ScGa2AlO6 (R3), neutral Al vacancy, 40-atom cell, from the pure elements | MACE-MPA-0 (machine-learned potential) | formation energy E_f: 11.43 eV
Mg2O4Si (P-3m1, no. 164), F at the O position (FO) (site 1 of 2), 1 in every 24 substituted | DFT-r2SCAN | lattice parameter a: 5.932 Å | c-axis length: 4.878 Å | mean dopant–nearest-neighbour distance: 1.919 Å | change in average atomic volume: 1.865 %
Ga3P2Sb(11-20) surface (P3m1, no. 156), 8.0 Å thick | vdW-DF-C09 | EA: 3.99 eV
Ga4Te2SeS (Cm), sheet, 2 layers | HSE06@PBE (remark: doubtful) | EA: 3.89 eV